Formula, Symmetry, Case, Functional, Remark, Formation energy [eV]
C2 Sn1 Zr3, No. 194, "neutral Zr vacancy defect (6-fold site), 36-atom cell, chemical potentials of the pure elements", hybrid DFT (HSE06), doubtful: it includes the strain energy of another functional's geometry, 7.64
Bi1 Fe1 La2 O6, No. 146, "neutral Bi-on-La antisite (site 2 of 2), 30-atom cell, chemical potentials of the pure elements", r²SCAN+rVV10, -, 5.89
Ba1 Ca1 Mg1, No. 107, "neutral Mg vacancy defect, 27-atom cell, chemical potentials of the pure elements", hybrid DFT (HSE06), doubtful: it includes the strain energy of another functional's geometry, 0.55
Cr1 Ga1 Mg1 S4, No. 74, "neutral Ga-on-Cr antisite, 28-atom cell, chemical potentials of the pure elements", MACE-MPA-0 (machine-learned potential), -, 0.44
HfSn2S3Se3, -, "neutral S vacancy (next to 1 Hf and 2 Sn) in a sheet, 27-atom cell, from the pure elements", DFT (r2SCAN), -, 2.18
Al1 Ga3 Se3 Te1, No. 156, "neutral Al vacancy defect (next to 1 Ga and 3 Te), 64-atom cell, chemical potentials of the pure elements", PET-OMat-S+D3(BJ) (machine-learned potential), -, 1.85
Mg1 S4 Se4 Zn7, No. 156, "neutral S vacancy defect (site 1 of 4), 48-atom cell, chemical potentials of the pure elements", DFT-PBEsol, -, 3.81
KPbIrH6, P3m1, "neutral K vacancy, 72-atom cell, from the pure elements", MACE-MPA-0+D3(BJ) (machine-learned potential), -, 2.08
Co2NiCuAl4, Amm2, "neutral Al vacancy (site 1 of 2), 32-atom cell, from the pure elements", DFT-PBEsol, -, 1.52
Cu2 Ga1 Hf2 In1 Pd2, No. 115, "neutral In-on-Ga antisite, 32-atom cell, chemical potentials of the pure elements", DFT (r2SCAN), -, 0.16
Hf6 In2 Pt1, No. 189, "neutral In-on-Hf antisite (14-fold site), 27-atom cell, chemical potentials of the pure elements", OFR2, doubtful: it includes the strain energy of another functional's geometry, 0.26
Ca1 S1 Se1 Sr1, No. 160, "neutral Se vacancy defect, 28-atom cell, chemical potentials of the pure elements", hybrid DFT (HSE06), -, 4.91